Simulation summary

anatase polymorph of TiO2 with 1 Pb and 2 Ta incorporated substitutionally at Ti sites for every 16 formula units, lowest-energy configuration found, zero stress, space group P1, axes of the ideal anatase cell with a ≤ b; DFT-LDA (remark: not checked against measurements; includes local shifts around the defects); mean Ti polar displacement ⟨ua⟩ 0.016 Å; average b-axis polar displacement of titanium atoms 0.003 Å; average polar displacement of Ti along c 0.002 Å